First-principles data

When Ge-site-doped SiGe (F-43m) with 7.3×10²⁰ N atoms per cm³ (3.12% of that sublattice) (ordered alloy, periodic array of neutral dopants, at the undoped r2SCAN lattice, site symmetry 3m, no spin-orbit coupling) is calculated with TASK on r2SCAN geometries (remark: not checked against measurements; the conduction band edge is ill-defined), the doping-induced shift of the lowest level of the split conduction band edge (minority spin) is -0.205 eV, the spectral weight, lowest split CBM level (minority spin) is 37 %, the shift of the second-lowest minority-spin CBM-derived level upon doping is 0.062 eV, the minority-spin spectral weight of the second-lowest CBM sublevel is 22 %, the shift on doping of the third-lowest level into which the conduction band edge splits (minority spin) is 0.192 eV and the spectral weight of the third-lowest level into which the conduction band edge splits (minority spin) is 33 %.

When the reaction AlH2(dmap)* → AlH(dmap)* + H* on Cu(111) (dmap: 1-dimethylamino-2-propoxide) is calculated with harmonic transition-state theory on optB88-vdW//rev-vdW-DF2 (remark: the same calculation in rev-vdW-DF2 missed its lab check on barriers), the log10 of the site-normalized backward rate constant in s⁻¹ at unit coverages, 300 °C is 11.2 and the reactive sticking coefficient at 300 °C (log10) is 0.0.

We ran LAK on r2SCAN+rVV10 geometries on 2H-WS$_{2}$ (space group P63/mmc) with P replacing 2.08% of the S atoms (7.7×10²⁰ cm⁻³) (bulk layered crystal, periodic array of neutral dopants, at the undoped r2SCAN+rVV10 lattice, no spin-orbit coupling) (remark: not checked against measurements) and found that its ratio of doped to pristine band group velocity at the Fermi level, with supercell folding corrected for is 0.97, its spectral weight of the unfolded band at the Fermi surface is 86 %, its site-projected band weight on P (Fermi surface) is 5.5 % and its replaced-atom character of the undoped band at the Fermi surface is 0.7 %.

When the Σ49 (853)[-111] symmetric tilt grain boundary in bcc W is calculated with r²SCAN (remark: this method missed its lab check), the specific grain boundary energy is 2.479 J/m^2 and the interfacial excess volume per unit area is 0.27 angstrom.

We ran LAK on r2SCAN geometries on a Zn atom (bonded to 5 O; 2.80 Å from the defect) at interstitial H (charge -1; as a hydroxyl; nearest metals Ga at 2.6 Å, Zn at 2.6 Å, Zn at 2.8 Å, In at 2.9 Å and In at 3.1 Å) in amorphous InGaZnO4 (remark: such values missed their lab check; a learned potential made the glass; metals trap two of the electrons, and in HSE06 such forms are almost never as stable as charge +1) and found that its ⁶⁷Zn quadrupolar coupling constant C_Q is -22.4 MHz.

When HfCl4 adsorbed on amorphous SiO2 with 4.1 F per nm² (1.45 nm² cell, gas at 10 Pa) is calculated with transition-state theory on optB88-vdW//r2SCAN+rVV10 (remark: not checked against measurements; one patch of a glass that a learned potential made; the slab has a lower form), the log10 of the equilibrium fractional coverage by the intact molecule at 250 °C, ignoring reactions is -6.5.

When a C atom (bonded to 2 H, C and Si) of intact adsorbed (3-aminopropyl)triethoxysilane on hydroxylated monoclinic HfO$_{2}$(-111) surface (2.3 terminal OH/nm², 2.3 bridging OH/nm²) (coverage 0.76 per nm²) is calculated with r2SCAN+rVV10 (remark: partly dissociated, with a bond stretched by over 18%; a bond of the surface opens), the C–H bond length is 1.10 angstrom, the interatomic distance between bonded C atoms is 1.53 angstrom, the C–Si bond length is 1.93 angstrom and the height z (z = 0 at the top heavy atom of the adsorbate-free surface) is 1.5 angstrom.

When the aqueous oxidation of the Si-H bond of Si(SiH3)(CH3)(OH)-H (a cluster model of silicon with carbon) by H2O2 (3 further explicit waters, etchant at 1 mol/L, multistep oxidation) is calculated with DLPNO-CCSD(T)/CBS//B3LYP-D4 plus ωB97M-V/SMD solvation (remark: this method missed its lab check; in ωB97M-V/SMD it lies below a neighboring minimum, so is no barrier from that side), the free energy of activation from the separated reactants to the first transition state at 25 °C (Si–O bond formation with 2 hydrogen transfers) is 106.0 kJ/mol.

When substitutional Cr on the Mo site at the 1/2⟨111⟩ edge dislocation in Mo [Im-3m] (Burgers vector 1/2⟨111⟩, line along ⟨112⟩, glide plane (110), one defect per 7.7 Å of line) is calculated with GGA-PBEsol (remark: the same calculation in r2SCAN missed its lab check in other metals), the defect–dislocation binding energy, positive for attraction is 0.72 eV.

When the Si$_{2}$H$_{6}$* + Br* -> SiH$_{3}$SiH$_{2}$* + HBr* step on the Si-terminated tetragonal MoSi$_{2}$(112) slab is calculated with optB88-vdW//rev-vdW-DF2 (remark: the same calculation in rev-vdW-DF2 missed its lab check; a lower path, on which other bonds change too, may exist), the barrier height from the separately adsorbed reactants is 1.34 eV.

We ran DFT-LDA on bilayer WS$_{2}$ (0° twist, sliding from AbA BcB to AbA CaC) (sites lettered from the bottom, anions in capitals) (remark: not checked against measurements) and found that its lattice constant a (taken from the isolated layer and kept fixed) is 3.131 angstrom, its electrostatic potential step change (top − bottom, in vacuum) is 159.8 mV, its 2D switchable OOP polarization (half the absolute change in dipole moment per area) is 0.707 pC/m, its sliding barrier ΔE is 17.58 meV per unit cell, its activation energy per unit area for layer sliding is 2.070 meV/Å² and its max. interlayer shear stress is 587 MPa.

We ran GGA-PBEsol on Rh2/Si$_{0.5}$Ge$_{0.5}$(100)-(2×1):H (one H per surface dimer atom) (lowest form found, including any reaction with the surface) (remark: the same calculation in r2SCAN+rVV10 missed its lab check; an atom lies within the surface; it reacts with the surface, and a lower structure may well be missing) and found that its binding energy per atom relative to isolated adatoms (positive = bound) is -0.12 eV, its energy per atom relative to the bulk metal is 0.85 eV and its E$_{bind}$ per atom, free-atom reference (positive = stable) is 5.83 eV.

We ran B2GP-PLYP-D3(BJ)//ωB97X-D3(BJ) on the gas-phase dissociative ionization e⁻ + SiCpCl → SiCp⁺ + Cl + 2 e⁻ (remark: not checked against measurements) and found that its thermochemical threshold at 0 K is 9.44 eV.

When a Ta atom occupying a W lattice site (Ta$_{W}$) in 2H-WSe$_{2}$ is calculated with DD-RSH-CAM, the shortest Ta–Se separation, defect charge 0 is 2.55 angstrom and the Δr(Ta) from the lattice site, q = 0 is 0.01 angstrom.

We ran RPBE//rev-vdW-DF2 on Ti(CH$_{3}$CH(CH$_{3}$)O)(NH) on N/Ti-terminated TiN(100) (remark: the same calculation in rev-vdW-DF2 missed its lab check) and found that its formation energy relative to Ti(s), CH$_{4}$(g), H$_{2}$O(g), NH$_{3}$(g) and H$_{2}$(g) is 1.73 eV.

When Ni$_{3}$AuSi$_{6}$ [R-3m] (r2SCAN structure) is calculated with r2SCAN + spin-orbit coupling, the ⟨v$_{F}$⟩ is 9.94 ×10⁵ m/s.

When a Si vacancy defect (Vac$_{Si}$) in 4H-SiC [P6$_{3}$mc] (in its lowest form at each charge) is calculated with DD-r2SCAN (remark: the spin is unsure; not checked against measurements), the relaxation volume ΔV$_{rel}$ of the 0 charge state is 3.6 Å3, the biaxial strain coefficient of the formation energy, (001) plane, tensile strain positive, charge state q = 0 is -96 meV/%, the strain derivative of the defect formation energy for uniaxial stress along [100] (tensile strain positive), charge state 0, minimum over defect orientations is -53 meV/% and the strain derivative of the defect formation energy for uniaxial stress along [100] (tensile strain positive), charge state 0, maximum over defect orientations is -31 meV/%.

We ran HSE06 (relaxed in HSE06) on N_O in amorphous Ga-Zn oxide (Ga:Zn = 1:5) (mean over sites) (remark: a learned potential made the glass; not checked against measurements, and a related check on crystals missed; the RPA puts such levels lower in energy) and found that its (+1/-1) transition level below the conduction band is 1.10 eV.

When the reaction WF5* + H2 → WHF4* + HF on amorphous Si3N4 with 4.3 NH2 and 4.3 NH per nm², carrying the product of N-H* + WF6 → N-WF5* + HF (1.16 nm² cell, gas at 10 Pa) is calculated with transition-state theory on HSE06-D3(BJ)//r2SCAN+rVV10 (remark: not checked against measurements; its edge-sharing tetrahedra may be unusually reactive; one patch of a glass that a learned potential made; the precursor's own reaction is doubtful; the products lie above the transition state; the slab has a lower form), the activation energy for reaction out of the adsorbed state from the Arrhenius equation at 250 °C is 0.99 eV, the log10(k/s⁻¹) from the adsorbed state at 250 °C is 0.3 and the log10 of the reactive sticking probability at 250 °C is -12.9.

We ran DD-r2SCAN on a complex of an O vacancy defect and H in an interstitial position (Vac$_{O}$–H$_{i}$) in monoclinic Ga$_{2}$O$_{3}$ (on the O site with 3 Ga neighbours at a mean 1.91 Å, net spin 1 μB at charge +2 and 0 μB at charge +1, in a metastable form at charge +1) (remark: one charge is never the lowest (negative U); the pair isn't bound at some charges; such values missed their lab check) and found that its relaxation energy in charge state +2, from the equilibrium geometry of charge state +1 is 1.39 eV, its HR factor, q = +2, starting at the q = +1 geometry is 46, its effective phonon energy at charge +2, +2/+1 configuration coordinate is 26 meV, its relaxation energy in charge state +1, from the equilibrium geometry of charge state +2 is 1.31 eV, its HR factor, q = +1, starting at the q = +2 geometry is 43 and its effective phonon energy at charge +1, +2/+1 configuration coordinate is 26 meV.

When gaseous IrCl4 (name: iridium tetrachloride) is calculated with B2GP-PLYP-D3(BJ)//ωB97X-D3(BJ), the electronic spin-state splitting E$_{doublet}$ − E$_{quartet}$ is 0.19 eV.

We ran r2SCAN+rVV10//rev-vdW-DF2 on the surface ring cyclo[CH$_{2}$CH$_{2}$CH$_{2}$CH$_{2}$CH$_{2}$] on Si-terminated IrSi(011) (in the setting with b < a < c) (remark: the same calculation in rev-vdW-DF2 missed its lab check on binding energies) and found that its harmonic Gibbs free energy of adsorption at 10 Pa and 200 °C is 0.60 eV, its harmonic Gibbs free energy of adsorption at 10 Pa and 300 °C is 0.83 eV and its harmonic Gibbs free energy of adsorption at 10 Pa and 400 °C is 1.06 eV.

When gaseous GeF3Cl (name: chlorotrifluorogermane) is calculated with ωB97X-D3(BJ), the Hirshfeld partial charge on germanium is 0.67 e, the charge on each fluorine atom by Hirshfeld partitioning is -0.20 e and the Hirshfeld partial charge on chlorine is -0.06 e.

We ran r2SCAN with HSE06 band edges on a Mo atom occupying a Pb lattice site (Mo$_{Pb}$) in ordered PbZr$_{0.5}$Ti$_{0.5}$O$_{3}$ [R3m] (on the 3a site with 9 O neighbours at a mean 2.77 Å) (remark: a lower state may be missing; less sure for a partly filled d or f shell; the host's gap is unsure) and found that its (+1/-1) transition level above the valence band is 3.00 eV, its (+1/-1) transition level below the conduction band is 0.88 eV, its (-1/-2) double acceptor level above the valence band is 3.10 eV and its (-1/-2) double acceptor level below the conduction band is 0.77 eV.

When the gas-phase ion-pair formation e⁻ + SbOBr → SbO⁺ + Br⁻ + e⁻ is calculated with r2SCAN-D4//ωB97X-D3(BJ) (remark: not checked against measurements), the thermochemical threshold at 0 K is 7.86 eV.

We ran rev-vdW-DF2 on RuO$_{2}$ adsorbed on the Ru(10-11) surface and found that its zero-point energy change on adsorption (ΔZPE) is 0.05 eV, its net adsorbate charge (Bader partitioning of the electron density) is -1.23 e, its adsorbate-induced work function change, one adsorbate per 0.93 nm² is -0.08 eV and its wavenumber of the stiffest harmonic adsorbate mode is 568 1/cm.

When the Br + Hf system (two neutral atoms in free space) (lowest electronic state found, the interaction energy over the bare nuclei's repulsion) is calculated with scalar-relativistic r2SCAN (remark: not checked against measurements), the interatomic screening function at 0.8 Å separation is 0.0113, the interatomic screening function at 0.9 Å separation is 0.00788 and the interatomic screening function at 1 Å separation is 0.00556.

When the reaction BuPO3H2 → O2P(OH)Bu* + H* (by O-H scission; BuPO3H2 = butylphosphonic acid) on bare Co(0001) surface (1.47 nm² cell) is calculated with rev-vdW-DF2//r2SCAN+rVV10 (remark: r2SCAN+rVV10 missed its lab check on barriers), the ΔE‡ (from the adsorbed state) is 0.32 eV and the ΔE‡ relative to the separated reactants is -0.93 eV.

When the elementary step H$_{2}$O* → OH* + H* on CO-covered Rh(111) with 9.9 preadsorbed CO per nm² (1.01 nm² cell) is calculated with r2SCAN+rVV10//rev-vdW-DF2 (remark: the same calculation in rev-vdW-DF2 missed its lab check on clean surfaces' barriers; the slab's lower magnetic state isn't used), the E$_{a}$ from the adsorbed reactant is 1.59 eV, the reverse barrier height, E$_{b}$,rev, from products at infinite separation on the surface is 0.97 eV, the transition-state energy referenced to the vapor-phase reactant is 0.57 eV and the ΔΔE_TS (covered − clean, each vs. gas phase) is 0.24 eV.

We ran transition-state theory on r2SCAN+rVV10 on the reaction Si-Si + NH3 → Si-NH2 + H-Si of one molecule with one Si-Si bond in a-Si:H supercell of composition H$_{12}$Si$_{108}$ (hydrogen atomic fraction 10%) (at one 2.33 Å bond picked as typical, with the attacked Si bonded to 4 Si, and the leaving Si to 4 Si at angles of 98°, 99° and 102° to the bond) (remark: not checked against measurements; a learned potential made the glass; other bonds change too; some cells of the glass have a lower form; may be several orders of magnitude too high; no tunnelling or back reaction) and found that its lg r at 25 °C (reaction frequency r per bond in s⁻¹, gas uptake equilibrated at 1 bar) is -74.2.

We ran PBEsol ΔSCF on r2SCAN+rVV10 geometries on a surface Al atom (bonded to 6 Ru and 2 Al, and to O of the adsorbate; 0.1 Å above the adsorbate-free surface's top heavy atom) beside intact adsorbed acetic acid on clean RuAl(110) surface (coverage 1.00 per nm²) (remark: its lab check passed, but had no case like this; its calibration, in a metal, may not carry over) and found that its Al 2p3/2 XPS peak position on a Fermi-referenced binding-energy scale calibrated with one measured line is 72.33 eV.

We ran harmonic transition-state theory on RPBE//rev-vdW-DF2 on the dissociation of adsorbed CH$_{2}$CCHC into adsorbed CHCCHC and H on the Al/Ir-terminated IrAl(110) surface and found that its log10(k$_{f}$/s⁻¹) at 200 °C is 7.7, its log10(k$_{f}$/s⁻¹) at 300 °C is 8.8, its log10(k$_{f}$/s⁻¹) at 400 °C is 9.5 and its log10 of the site-normalized backward rate constant in s⁻¹ at unit coverages, 300 °C is 5.4.